Crystal, Symmetry, Case, Method, Remark, Result
"a single Ni adatom on bare CoSi2(111), ending in a Si-Co-Si trilayer", -, -, r2SCAN+rVV10, this method missed its lab check on metal adatoms, "adatom adsorption energy E_ads (gas-phase atom as zero, negative if bound) -5.747 eV"
zirconium carbide (ZrC), Fm-3m, "tensile loading in the [110] direction, uniaxial stress state", DFT-r2SCAN, -, Young's modulus E in the linear elastic regime 405 GPa
amorphous Ga2O3, -, "Ga atom (bonded to 4 O at 1.83 to 1.87 Å) (the lower in coupling of 2 such), sample 6, generated by quenching, no defect introduced", LAK on r2SCAN geometries, such values missed their lab check; a learned potential made the glass, nuclear quadrupole coupling constant C_Q of ⁷¹Ga -13.4 MHz
methyl-terminated OSG (SiCOH) with Me/Si = 1.0 (Si22C22O33H66 cell), -, "one NO molecule, diffusion bottleneck in a single cell, its center 1.61 Å from the closest atom of the guest-free glass, closest contact d(O–H) = 2.47 Å", PBE0-D3(BJ) on r2SCAN+rVV10 geometries, "not checked against measurements; the glass is a bond-switching model; the search can miss sites where the gas takes an electron or reacts; what the saddle joins is unconfirmed; a lower path may be missing; the top is approximate, as no saddle converged", "percolation barrier for permeation through the glass, measured from the free gas 0.19 eV; E_a for diffusion (highest transition state on the easiest route through the glass vs. the most stable site) 0.41 eV"
Ti3SiC2, P6_3/mmc, Mn_i, PBEsol on r2SCAN geometries, -, μ(Mn) 0 Bohr magnetons
"(110)-oriented Si slab with one Si-H bond per top atom, to which 1.6 HCl per nm² is then added", -, "recoil ejection of Cl from the surface, kick along the outward normal to the Cl atom, which has 1 Cl-Si bond to the surface and is outermost, 1.25 nm² cell at 0 K, one trajectory after a recoil of 4.276 eV, the departing fragment being the kicked atoms with any ligands that hung on them, less any that have broken away", r2SCAN molecular dynamics, -, retarding force on the leaving fragment at 10.64 fs 1.94 eV/Å; retarding force on the leaving fragment at 23.34 fs 2.45 eV/Å; retarding force on the leaving fragment at 38.74 fs 2.58 eV/Å; retarding force on the leaving fragment at 69.54 fs -0.24 eV/Å; retarding force on the leaving fragment at 98.14 fs 1.51 eV/Å; retarding force on the leaving fragment at 159.74 fs -1.83 eV/Å
the transition state of the gas-phase oxidative addition RhCl3 + N2H4 → Rh(NH2)2Cl3, -, "singlet path, step 2 of 2", ωB97X-D3(BJ), spin-contaminated, length of the nitrogen–nitrogen bond that breaks during the reaction 2.11 Å; Mayer bond index of the scissile N–N bond 0.30; bond distance d_Rh–N of the shorter bond created by the reaction 1.83 Å; MBO of the shorter Rh–N bond formed by the reaction 1.15; Rh–N distance for the longer bond formed in the reaction 2.08 Å; MBO of the longer Rh–N bond formed by the reaction 0.53
hafnium carbide (HfC), Fm-3m, "Au impurity, chemical-potential range limited by precipitation of the pure elements or by vacancies forming spontaneously, without other compounds as competing phases", PBEsol on r2SCAN geometries, the same calculation in r2SCAN missed its lab check, "equilibrium activation energy for diffusion by the C vacancy mechanism, relative to its most stable site (Hf-rich limit) 3.62 eV; equilibrium activation energy for diffusion by the C vacancy mechanism, relative to its most stable site (C-rich limit) 4.84 eV"
overlayer of Al2O3 on (001)-oriented In0.5Ga0.5As terminated by cations, -, "O atom (bonded to 1 Al at 1.80 Å, 1 Ga at 2.00 Å and 1 In at 2.14 Å; 5.0 Å from the defect's centre; 0.1 Å into the amorphous Al2O3 from the interface) at an O vacancy (charge 0; at the interface) in a stack", HSE06 ΔSCF, atoms' shifts narrowly missed their lab check; one small model of the interface; the alloy is an ordered stand-in; includes a wider rearrangement of the stack; its carriers may lie in a trap of the stack's own; atoms move off their sites, O 1s core-level shift (CLS) referenced to the same atom in the defect-free cell 0.87 eV
In_Si near the a-SiO2/a-InGaZnO4 interface, -, "distance to interface 1 = 5.5 Å, in a-SiO2, O coordination number 4", TASK, one site in one model; involves a charge at which the stack's own anions bond to each other; the same calculation in HSE06 missed its lab check, "Hubbard U of the defect level, U_eff, with q = 0 as the middle charge state 0.51 eV"
monoclinic HfO2, -, "(v_O + Al_Hf) complex, O site type: 4 × Hf at mean 2.20 Å, spin polarization 0 μB at q = -1 and 1 μB at q = -2", HISS, "the pair isn't bound at some charges; from an extrapolated curve; such barriers missed their lab check, and real ones can be far lower", Marcus barrier for conduction-band electron capture by the -1 charge state 0.12 eV
reactant complex of the gas-phase insertion WH2Cp2 + SiF2 → WH(SiHF2)Cp2, -, total electron spin 0, PBE0-D3(BJ)//ωB97X-D3(BJ), not checked against measurements, H − H(separated reactants) at 298 K -62.8 kJ/mol
CoCp2 adsorbed on bare GaN(10-10), -, "intact molecule, surface coverage 1.01 nm^-2", rev-vdW-DF2//r2SCAN+rVV10, "not checked against measurements; partly dissociated, with a bond stretched by over 18%", adsorbate binding energy E_b (more negative = stronger binding) -1.30 eV
Mg_Ga centre near the interface of Al2O3-capped GaN(0001), -, "Ga-face GaN(0001)/Al2O3, interface no. 1, 3.5 Å on the GaN side", DFT-r2SCAN, one site in one model; shallow levels aren't counted, charge state stable throughout the band gap of GaN -1 e
clean Ge(100)-p(2×2) with buckled dimers, -, "band of the skeletal bend at Ge bonded to three Ge and N (mixed with the motion of the slab's own bonds; torsion of CH3 bonded to N; one mode per cell) at the reacting site after the step SiMe3(NMe2) → SiMe3* + NMe2*, cell area 1.3 nm²", rev-vdW-DF2, not checked against measurements; the product may have lower forms, "integrated IR absorption intensity per cell, polarised along the surface normal 0.0 km/mol"
the first transition state in the aqueous cleavage of the Si-Si bond of Si(NH2)3-SiH3 (a cluster model of silicon-rich nitride) by water, -, "3 further explicit waters, in pure water, associative path; at this point: Si-O forms and H transfer", ωB97M-V/SMD//B3LYP-D4, -, Wiberg index of the scissile Si–Si bond to the leaving group 0.93; intrinsic atomic orbital partial charge on the central silicon atom 1.35 e; IAO charge on the leaving Si 0.35 e; Wiberg bond index of the forming Si–O bond 0.12
amorphous Zn2SiO4, -, "reaction Si-O + NH3 → Si-NH2 + H-O of one molecule with one Si-O bond, at one 1.64 Å bond picked as typical, with the attacked Si bonded to 4 O, and the leaving O to 1 Si and 2 Zn at angles of 121° and 125° to the bond", PBE0-D3(BJ) on r2SCAN+rVV10 geometries, a learned potential made the glass, computed HOMO–LUMO gap at Γ of the initial molecule-free cell 4.85 eV; computed Γ–Γ gap of the periodic cell at the reactant-complex geometry 4.89 eV; computed zone-center band gap of the reacted supercell 4.94 eV
diamond (C), -, "(S_C + Be_C) complex, global-minimum configuration found for each charge state", DD-r2SCAN, -, "transition level ε(0/−1) measured from the VBM 5.15 eV; pressure dependence of the (0/-1) level above E_V, d(E_T − E_V)/dP 6 meV/GPa; linear pressure coefficient of E_CBM − ε(0/-1) 0 meV/GPa"
Al2Y intermetallic, Fd-3m, "one added atom of yttrium, on an Al site, having kicked out the Al atom", r2SCAN + defect scattering theory, "not checked against measurements; less reliable, as a host atom has left its site", dρ_0/dc (c → 0) 71.9 μΩ cm per at.%
added Ru atom in a-TeO2, -, "+2 charge state, Fermi level at the middle of the gap, averaged over supercells using the most stable site in each", PBEsol on r2SCAN geometries, not checked against measurements; a learned potential made the glass, E_sol vs. bulk Ru 1.67 eV; solution energy relative to a free ruthenium atom -6.10 eV
β-Si3N4(0001) with 6.0 NH2 and 6.0 NH per nm², -, "etch step (*N)2(*NH)Si(NH2) + HF(g) + H2O(g) → (*N)2SiF(NH2)···*NH2 + H2O(g) (HF adding across the Si-N back bond (to *NH), with H2O as the proton's relay), 1.50 nm² cell", RPBE//r2SCAN+rVV10, not checked against measurements, "co-adsorption energy of both molecules before reaction (negative if bound) -0.67 eV; reaction energy ΔE = E(separated products) − E(separated reactants) 1.05 eV; lowest reaction energy found among the sites, separated reactants to separated products 0.87 eV; final-state energy before desorption, relative to the separated reactants 0.85 eV"
amorphous In-Ga-O with In:Ga = 1:2, -, "Ga atom (bonded to 5 O; 1.99 Å from the defect) at an O vacancy with one H 3.4 Å away (charge +1; as H on metal; the missing O was bonded to 1 In and 3 Ga; the metals nearest to the vacant site are Ga at 1.8 Å, Ga at 2.0 Å, Ga at 2.2 Å, In at 2.7 Å and Ga at 3.3 Å)", LAK on r2SCAN geometries, "such values missed their lab check; a learned potential made the glass; the sign means little, as η is near 1", nuclear quadrupole coupling constant C_Q of ⁷¹Ga -25.3 MHz
4H-SiC, -, "(O_C + Ge_Si) complex, global-minimum configuration found for each charge state", DFT-r2SCAN, not checked against measurements, "relaxation volume (charge state +1, electron reservoir at the VBM) 3.8 Å3; relaxation volume in charge state +1 with the Fermi level at the conduction band minimum 4.2 Å3; strain derivative of the defect formation energy, dE_f/dε, for biaxial tension in the (001) plane, q = +1, E_F at the VBM -168 meV/%; dE_f/dε for uniaxial stress ∥ [100] (ε > 0 in tension, q = +1, E_F = E_VBM, min. over orientations) -98 meV/%; strain coefficient of the formation energy (tension positive) for uniaxial loading along [100] with free lateral relaxation, most positive over orientations, charge +1, Fermi level at E_V -5 meV/%"
gaseous RuHCl5, -, -, PW6B95-D3(BJ)//ωB97X-D3(BJ), "the singlet is spin-contaminated, so the true gap may be twice this; spin-contaminated; a species has a lower, rearranged form", singlet–triplet splitting E(S) − E(T) 50.7 kJ/mol